Calculated properties

[scalar-relativistic LDA] isolated neutral Li–Ru diatomic system, lowest potential curve found, separated-atom asymptote set to zero (remark: not checked against measurements): two-body interaction energy at 0.8 Å separation = 58.76 eV, two-body interaction energy at 0.9 Å separation = 35.02 eV, two-body interaction energy at 1 Å separation = 20.50 eV, two-body interaction energy at 1.1 Å separation = 11.75 eV, two-body interaction energy at 1.2 Å separation = 6.573 eV, two-body interaction energy at 1.3 Å separation = 3.566 eV
[CCSD(T)//PBE0-D3(BJ)] gas-phase reaction CuCp(vtms) → CuCp + SiMe3(vinyl), vtms: vinyltrimethylsilane: bond dissociation energy at 298 K (as an enthalpy) = 211.2 kJ mol⁻¹
[r²SCAN+rVV10//rev-vdW-DF2] brookite titanium dioxide [Pbca, #61] (remark: on a k-mesh that can miss the band edges): computed E_gap = 2.71 eV [measured: band gap = 3.2 eV (brookite)]
[PBEsol] nickel [Fm-3m, #225], solute element Ag at the (111)-oriented free surface, substitutional Ag in the topmost Ni layer midway between close-packed steps (type B, triangular microfacet), Ag–Ag spacing 7.3 Å in the step direction, unreconstructed vicinal (332) with 11.3 Å terraces: atomic magnetic moment of silver = 0.0 μB
[a collision-limit estimate on ωB97M-V//PBE0-D3(BJ)] the gas-phase reaction Re(CO)5 → Re(CO)4 + CO (remark: not checked against measurements): upper bound on log10(k∞/s⁻¹) at 200 °C = -4.1, upper bound on log10(k∞/s⁻¹) at 300 °C = -0.2, upper bound on log10(k∞/s⁻¹) at 400 °C = 2.6
[HSE06 ΔSCF on r²SCAN+rVV10 geometries] OH-terminated amorphous SiO2 (4.1 OH nm⁻²), surface O atom (bonded to Si, and to Zr of the adsorbate; 0.4 Å below the adsorbate-free surface's top heavy atom; one of 2 alike) beside the adsorbed product of the step O-H* + O-Zr(NMe2)3* → (O)2Zr(NMe2)2* + HNMe2 (earlier: Zr(NMe2)4 binds at O-H and loses NMe2 as HNMe2), areal coverage of 0.69 per square nanometer (remark: its lab check passed, but had no case like this; one small patch, and a learned potential made the glass; the surface is metastable, as it has a lower form; the product may have lower forms): O 1s core-electron binding energy (CEBE) from the adsorbate-free substrate's vacuum level on a scale anchored to one measured line = 536.73 eV, O 1s CLS relative to the substrate component = -1.44 eV
[r²SCAN+rVV10] a free-standing (101) film of 8 cation layers cut from polar orthorhombic (Pca21) Hf0.5Zr0.5O2, polar axis c, Hf and Zr in alternate planes, 1×2 cell, with 1 × (OH⁻ added on the positive face and H⁺ added on the negative face) per 74 Å² cell (remark: not checked against measurements): polar displacement at the film center normalized to the bulk value (along the bulk polar direction) = 85 %, mid-film cation–anion polar displacement (in-plane magnitude) = 0.199 angstrom, mid-slab polar offset of cations from anions in the direction of the positive surface = 0.147 angstrom
[ωB97M-V//ωB97X-D3(BJ)] addition reaction MoOF4 + BCl3 → Mo(BCl2O)ClF4 in the gas phase (remark: not checked against measurements): TS enthalpy at 298 K relative to separated reactants (singlet pathway, step 2 of 2) = 46.0 kJ mol⁻¹